- Sc3O4 in Cmcm: r2SCAN meta-GGA ΔEf -3.62 eV atom⁻¹